Simulation summary

According to HSEsol, the strontium–hydrogen complex (Sr_La–H_i) in rhombohedral lanthanum aluminate (most stable geometry for each charge state) (remark: rough, as the host's stress is far from linear; the pair may not be bound; not checked against measurements) has a relaxation volume (charge -2, Fermi level at the valence band top) of 6.6 Å³, a relaxation volume (charge -2, Fermi level at the conduction band bottom) of 10.2 Å³, a slope of the formation energy with tensile biaxial strain in the (001) plane (charge -2, Fermi level at the valence band top) of -41 meV/%, a slope of the formation energy with tensile strain under uniaxial stress along [100] (charge -2, Fermi level at the valence band top, minimum over orientations) of -162 meV/% and a slope of the formation energy with tensile strain under uniaxial stress along [100] (charge -2, Fermi level at the valence band top, maximum over orientations) of 88 meV/%.
At the HSEsol level, the aluminum–gallium complex (Al_Ge–Ga_Ge) in rutile germanium dioxide (most stable geometry for each charge state) (remark: not checked against measurements) shows a relaxation volume (charge -1, Fermi level at the valence band top) of 3.0 Å³ and a relaxation volume (charge -1, Fermi level at the conduction band bottom) of -5.3 Å³.
At the HSE06 level, the fluorine–magnesium complex (F_O–Mg_Si) in alpha-quartz silica (most stable geometry for each charge state) (remark: not checked against measurements) shows a relaxation volume (charge -1, Fermi level at the valence band top) of 19.4 Å³, a relaxation volume (charge -1, Fermi level at the conduction band bottom) of 2.6 Å³, a slope of the formation energy with tensile biaxial strain in the (001) plane (charge -1, Fermi level at the valence band top) of -87 meV/%, a slope of the formation energy with tensile strain under uniaxial stress along [100] (charge -1, Fermi level at the valence band top, minimum over orientations) of -62 meV/% and a slope of the formation energy with tensile strain under uniaxial stress along [100] (charge -1, Fermi level at the valence band top, maximum over orientations) of -6 meV/%.
According to r2SCAN, the boron–scandium complex (B_Al–Sc_Al) in wurtzite aluminum nitride (most stable geometry for each charge state) (remark: not checked against measurements) has a relaxation volume (charge 0) of -3.3 Å³, a slope of the formation energy with tensile biaxial strain in the (001) plane (charge 0) of 16 meV/%, a slope of the formation energy with tensile strain under uniaxial stress along [100] (charge 0, minimum over orientations) of -10 meV/% and a slope of the formation energy with tensile strain under uniaxial stress along [100] (charge 0, maximum over orientations) of 17 meV/%.
At the DD-r²SCAN level, the lanthanum–niobium complex (La_Zr–Nb_Zr) in monoclinic zirconia in P21/c, No. 14 (most stable geometry for each charge state) (remark: the pair may not be bound; not checked against measurements) shows a relaxation volume (charge -2, Fermi level at the valence band top) of 16.6 Å³ and a relaxation volume (charge -2, Fermi level at the conduction band bottom) of 16.0 Å³.
According to DD-r²SCAN, the calcium–phosphorus complex (Ca_Ga–P_N) in α-gallium nitride (most stable geometry for each charge state) (remark: the pair may not be bound; not checked against measurements) has a relaxation volume (charge -1, Fermi level at the valence band top) of 24.2 Å³, a relaxation volume (charge -1, Fermi level at the conduction band bottom) of 18.2 Å³, a slope of the formation energy with tensile biaxial strain in the (001) plane (charge -1, Fermi level at the valence band top) of -559 meV/% and a slope of the formation energy with tensile strain under uniaxial stress along [100] (charge -1, Fermi level at the valence band top) of -188 meV/%.
According to HSE06, silver at an interstitial site (Ag_i) in disilicon dinitride oxide in Cmc21, No. 36 (in the energetically most favorable arrangement on its migration route) (remark: not checked against measurements) has a relaxation volume (charge +1, Fermi level at the valence band top) of 1.4 Å³ and a relaxation volume (charge +1, Fermi level at the conduction band bottom) of 10.7 Å³.
According to DD-r²SCAN, the indium–sulfur complex (In_Hf–S_O) in monoclinic hafnium oxide (most stable geometry for each charge state) (remark: not checked against measurements) has a relaxation volume (charge +1, Fermi level at the valence band top) of 9.0 Å³, a relaxation volume (charge +1, Fermi level at the conduction band bottom) of 10.2 Å³, a slope of the formation energy with tensile biaxial strain in the (001) plane (charge +1, Fermi level at the valence band top) of -229 meV/% and a slope of the formation energy with tensile strain under uniaxial stress along [100] (charge +1, Fermi level at the valence band top) of -54 meV/%.
At the DD-r²SCAN level, Ti on Si's site next to interstitial O in 4H-SiC in P63mc (in its lowest form at each charge) (remark: not checked against measurements) shows a relaxation volume (charge -2, Fermi level at the valence band top) of 15.0 Å³, a relaxation volume (charge -2, Fermi level at the conduction band bottom) of 14.0 Å³, a slope of the formation energy with tensile biaxial strain in the (001) plane (charge -2, Fermi level at the valence band top) of -345 meV/%, a slope of the formation energy with tensile strain under uniaxial stress along [100] (charge -2, Fermi level at the valence band top, minimum over orientations) of -142 meV/% and a slope of the formation energy with tensile strain under uniaxial stress along [100] (charge -2, Fermi level at the valence band top, maximum over orientations) of -129 meV/%.
At the DD-r²SCAN level, the phosphorus–vacancy complex (P_Si–v_Zr) in zircon-type ZrSiO4 (most stable geometry for each charge state) (remark: not checked against measurements) shows a relaxation volume (charge -1, Fermi level at the valence band top) of 2.8 Å³, a relaxation volume (charge -1, Fermi level at the conduction band bottom) of -1.5 Å³, a slope of the formation energy with tensile biaxial strain in the (001) plane (charge -1, Fermi level at the valence band top) of -28 meV/%, a slope of the formation energy with tensile strain under uniaxial stress along [100] (charge -1, Fermi level at the valence band top, minimum over orientations) of -98 meV/% and a slope of the formation energy with tensile strain under uniaxial stress along [100] (charge -1, Fermi level at the valence band top, maximum over orientations) of 71 meV/%.
At the HSE06 level, the carbon–gallium complex (C_Al–Ga_Al) in α-alumina (most stable geometry for each charge state) (remark: not checked against measurements) shows a relaxation volume (charge +2, Fermi level at the valence band top) of 6.5 Å³ and a relaxation volume (charge +2, Fermi level at the conduction band bottom) of 23.0 Å³.
According to PBEsol, the germanium–vacancy complex (Ge_B–v_B) in zinc-blende boron arsenide (in the energetically most favorable arrangement on its migration route) (remark: not checked against measurements) has a relaxation volume (charge -2, Fermi level at the valence band top) of 12.0 Å³ and a relaxation volume (charge -2, Fermi level at the conduction band bottom) of 14.3 Å³.
At the HSE06 level, hafnium on the gallium site (Hf_Ga) in zinc-blende gallium phosphide in F-43m, No. 216 (most stable geometry for each charge state) (remark: not checked against measurements) shows a relaxation volume (charge +1, Fermi level at the valence band top) of 13.0 Å³, a relaxation volume (charge +1, Fermi level at the conduction band bottom) of 9.7 Å³, a slope of the formation energy with tensile biaxial strain in the (001) plane (charge +1, Fermi level at the valence band top) of -81 meV/% and a slope of the formation energy with tensile strain under uniaxial stress along [110] (charge +1, Fermi level at the valence band top) of -40 meV/%.
According to r2SCAN, interstitial Be in rutile SnO2 in P42/mnm (in the lowest form on its migration path) (remark: not checked against measurements) has a relaxation volume (charge +2, Fermi level at the valence band top) of 3.4 Å³ and a relaxation volume (charge +2, Fermi level at the conduction band bottom) of 20.5 Å³.
According to r2SCAN, one He atom captured by the W monovacancy in tungsten disilicide in I4/mmm, No. 139 (He adjacent to 10 Si and 4 W) (remark: rough, from a coarse k-mesh) has a relaxation volume of 0.3 Å³.
According to r2SCAN, the lithium–nitrogen complex (Li_Mg–N_O) in B1 magnesium oxide (most stable geometry for each charge state) (remark: not checked against measurements) has a relaxation volume (charge -1, Fermi level at the valence band top) of 3.2 Å³ and a relaxation volume (charge -1, Fermi level at the conduction band bottom) of -6.6 Å³.
According to DD-r²SCAN, the gallium–sulfur complex (Ga_As–S_As) in ZB gallium arsenide (most stable geometry for each charge state) (remark: the spin is unsure) has a relaxation volume (charge +1, Fermi level at the valence band top) of 2.4 Å³, a relaxation volume (charge +1, Fermi level at the conduction band bottom) of 20.6 Å³, a slope of the formation energy with tensile biaxial strain in the (001) plane (charge +1, Fermi level at the valence band top, minimum over orientations) of -27 meV/%, a slope of the formation energy with tensile biaxial strain in the (001) plane (charge +1, Fermi level at the valence band top, maximum over orientations) of -6 meV/%, a slope of the formation energy with tensile strain under uniaxial stress along [110] (charge +1, Fermi level at the valence band top, minimum over orientations) of -39 meV/% and a slope of the formation energy with tensile strain under uniaxial stress along [110] (charge +1, Fermi level at the valence band top, maximum over orientations) of 12 meV/%.
At the r2SCAN level, the lanthanum–phosphorus complex (La_Hf–P_Si) in hafnium silicate in I41/amd, No. 141 (most stable geometry for each charge state) (remark: not checked against measurements) shows a relaxation volume (charge 0) of 16.0 Å³, a slope of the formation energy with tensile biaxial strain in the (001) plane (charge 0) of -369 meV/%, a slope of the formation energy with tensile strain under uniaxial stress along [100] (charge 0, minimum over orientations) of -176 meV/% and a slope of the formation energy with tensile strain under uniaxial stress along [100] (charge 0, maximum over orientations) of -174 meV/%.
According to r2SCAN, O_i diffusion in diniobium nitride in P-31m, No. 162 ((001) in-plane diffusion, highest-lying saddle configuration, oxygen neighboured by 4 Nb) (remark: rough, from a coarse k-mesh) has a relaxation volume of 6.5 Å³.
According to DD-r²SCAN, Mg on Ga's site next to S on O's site in β-Ga2O3 in C2/m (in its lowest form at each charge) (remark: not checked against measurements) has a relaxation volume (charge +3, Fermi level at the valence band top) of 16.8 Å³, a relaxation volume (charge +3, Fermi level at the conduction band bottom) of 38.3 Å³, a slope of the formation energy with tensile biaxial strain in the (001) plane (charge +3, Fermi level at the valence band top) of -95 meV/% and a slope of the formation energy with tensile strain under uniaxial stress along [100] (charge +3, Fermi level at the valence band top) of 21 meV/%.
At the HSE06 level, the gallium–tantalum complex (Ga_Hf–Ta_Hf) in HZO in Pc, No. 7 (ordered alloy, lowest-energy configuration for each charge state) (remark: not checked against measurements) shows a relaxation volume (charge -1, Fermi level at the valence band top) of -1.7 Å³ and a relaxation volume (charge -1, Fermi level at the conduction band bottom) of -3.4 Å³.
According to HSE06, Cd on Ca's site next to a vacancy of Ca in CaF2 in Fm-3m (in the lowest form on its migration path) (remark: a rival form or path lies close; not checked against measurements) has a relaxation volume (charge -2, Fermi level at the valence band top) of 17.7 Å³ and a relaxation volume (charge -2, Fermi level at the conduction band bottom) of -6.7 Å³.
At the DD-r²SCAN level, Ga on In's site next to N on O's site in bixbyite In2O3 in Ia-3 (in its lowest form at each charge) (remark: not checked against measurements) shows a relaxation volume (charge +1, Fermi level at the valence band top) of -4.5 Å³, a relaxation volume (charge +1, Fermi level at the conduction band bottom) of 1.2 Å³, a slope of the formation energy with tensile biaxial strain in the (001) plane (charge +1, Fermi level at the valence band top, minimum over orientations) of -22 meV/%, a slope of the formation energy with tensile biaxial strain in the (001) plane (charge +1, Fermi level at the valence band top, maximum over orientations) of 168 meV/%, a slope of the formation energy with tensile strain under uniaxial stress along [110] (charge +1, Fermi level at the valence band top, minimum over orientations) of -69 meV/% and a slope of the formation energy with tensile strain under uniaxial stress along [110] (charge +1, Fermi level at the valence band top, maximum over orientations) of 103 meV/%.
At the r2SCAN level, Pd on Zr's site next to a vacancy of Zr in rock-salt ZrN in Fm-3m (in the lowest form on its migration path) (remark: a rival form or path lies close; not checked against measurements) shows a relaxation volume of 0.7 Å³.
At the r2SCAN level, B_i diffusion in AlTi2N in P63/mmc, No. 194 (highest-energy TS for 3D migration, B neighbors: 2 N) (remark: rough, from a coarse k-mesh) shows a relaxation volume of 8.9 Å³.
At the RPBE level, Pd on W's site next to a vacancy of W in W in Im-3m (in the lowest form on its migration path) (remark: the same calculation in PBEsol missed its lab check) shows a relaxation volume of -6.4 Å³.
According to DD-r²SCAN, the bismuth–bismuth complex (Bi_Ge–Bi_Ge) in diamond-cubic germanium (most stable geometry for each charge state) has a relaxation volume (charge 0) of 32.5 Å³, a slope of the formation energy with tensile biaxial strain in the (001) plane (charge 0) of -195 meV/%, a slope of the formation energy with tensile strain under uniaxial stress along [110] (charge 0, minimum over orientations) of -107 meV/% and a slope of the formation energy with tensile strain under uniaxial stress along [110] (charge 0, maximum over orientations) of -84 meV/%.
At the DD-r²SCAN level, B on Be's site next to interstitial H in wurtzite BeO in P63mc (in its lowest form at each charge) (remark: not checked against measurements) shows a relaxation volume (charge 0) of 4.1 Å³, a slope of the formation energy with tensile biaxial strain in the (001) plane (charge 0) of -112 meV/%, a slope of the formation energy with tensile strain under uniaxial stress along [100] (charge 0, minimum over orientations) of -66 meV/% and a slope of the formation energy with tensile strain under uniaxial stress along [100] (charge 0, maximum over orientations) of 6 meV/%.
According to HSEsol, the hafnium–oxygen complex (Hf_La–O_i) in hexagonal lanthanum oxide (most stable geometry for each charge state) (remark: not checked against measurements) has a relaxation volume (charge -1, Fermi level at the valence band top) of 7.1 Å³, a relaxation volume (charge -1, Fermi level at the conduction band bottom) of 7.0 Å³, a slope of the formation energy with tensile biaxial strain in the (001) plane (charge -1, Fermi level at the valence band top) of 105 meV/% and a slope of the formation energy with tensile strain under uniaxial stress along [100] (charge -1, Fermi level at the valence band top) of 21 meV/%.
According to r²SCAN (VASP), the Se vacancy at the I2 stacking fault on (0001) in CdSe in P63mc (charge 0) has a relaxation volume (far from the fault) of -35.1 Å³.
According to DD-r²SCAN, bromine on the oxygen site (Br_O) in wurtzite zinc oxide (most stable geometry for each charge state) (remark: not checked against measurements) has a relaxation volume (charge +1, Fermi level at the valence band top) of 17.3 Å³, a relaxation volume (charge +1, Fermi level at the conduction band bottom) of 19.8 Å³, a slope of the formation energy with tensile biaxial strain in the (001) plane (charge +1, Fermi level at the valence band top) of -180 meV/% and a slope of the formation energy with tensile strain under uniaxial stress along [100] (charge +1, Fermi level at the valence band top) of -49 meV/%.
According to HSE06, a vacancy of Se next to a vacancy of Se in zinc-blende ZnSe in F-43m (in its lowest form at each charge) (remark: the pair may not be bound; not checked against measurements) has a relaxation volume (charge +4, Fermi level at the valence band top) of 57.7 Å³, a relaxation volume (charge +4, Fermi level at the conduction band bottom) of 104.0 Å³, a slope of the formation energy with tensile biaxial strain in the (001) plane (charge +4, Fermi level at the valence band top, minimum over orientations) of -192 meV/%, a slope of the formation energy with tensile biaxial strain in the (001) plane (charge +4, Fermi level at the valence band top, maximum over orientations) of -186 meV/%, a slope of the formation energy with tensile strain under uniaxial stress along [110] (charge +4, Fermi level at the valence band top, minimum over orientations) of -100 meV/% and a slope of the formation energy with tensile strain under uniaxial stress along [110] (charge +4, Fermi level at the valence band top, maximum over orientations) of -86 meV/%.